Compound; Case; Method; Remark; Peak cross-section of the O K-edge absorption (1st of 2 peaks) [Mb]; Peak cross-section of the O K-edge absorption (2nd of 2 peaks) [Mb]
reduced-density amorphous InGaZnO4 (ρ = 4.75 g cm⁻³); O atom (neighbours Zn at 1.85 Å (which has 3 O), Zn at 1.91 Å (4 O), In at 2.08 Å (6 O)), undefected host, quenched structure no. 2, broadening width 1 eV, energies corrected to reproduce the experimental peak in ZnO; LAK with a full core hole on r2SCAN geometries; "not checked against measurements; a learned potential made the glass"; 0.82; 0.57